Simulation summary

Task: estimate the r2SCAN result for the B_{Al}–Mg_{Al} complex in AlN (aluminium nitride) (q = -1) (remark: such values missed their lab check).
Answer: N 1s binding energy shift relative to defect-free bulk in the initial-state approximation (single atom 1.0 Å from the defect centre) -0.72 eV, nitrogen 1s initial-state core-level shift (CLS) in binding energy with respect to the pristine crystal, for the one atom with the lower value among 2 inequivalent types 2.3 Å from the center of the defect -0.19 eV, N 1s BE shift vs. defect-free bulk in the initial-state approximation (single atom 2.3 Å from the defect centre, higher-valued of 2 environments at this distance) -0.12 eV, nitrogen 1s initial-state core-level shift (CLS) in binding energy with respect to the pristine crystal, for the one atom with the lower value among 2 inequivalent types 2.6 Å from the center of the defect -1.25 eV, N 1s BE shift vs. defect-free bulk in the initial-state approximation (single atom 2.6 Å from the defect centre, higher-valued of 2 environments at this distance) -1.10 eV and N 1s binding energy shift relative to defect-free bulk in the initial-state approximation (single atom 3.1 Å from the defect centre) -0.14 eV

Q: What does PBEsol on rescaled r2SCAN geometries give for cleavage along a (0001) plane doped with Fe at Ru sites in Ru (elemental ruthenium) [#194] (Γ_Fe = 3.95 nm⁻² (1 per 4 primitive 2D cells), cell charge q = 0, cleaved between atomic planes spaced by 2.13 Å) (remark: the same calculation in r2SCAN missed its lab check; may be of another magnetic state)?
A: The change in relaxed cleavage energy per iron atom (energy of segregation from the crystal to the cleaved surface, negative means embrittlement) is -0.20 eV and the relative change in relaxed cleavage energy compared with the pristine crystal is -2.1 %.